Simulation summary

Task: estimate the r2SCAN+U result for Mg4O5V (P63/mmc, No. 194) (remark: without scattering by spins).
Answer: average lattice thermal conductivity of the isotopically pure crystal at 300 K (BTE, r2SCAN+U) 28.50 W/m·K